{"compound": "Ag2Sn", "system": "film, in (100) orientation,, ~7 Å thick, outermost Sn replaced by Zr", "method": "r2SCAN", "remark": "doubtful", "density of states within about 0.2 eV of the Fermi level [states/eV per atom]": 0.682}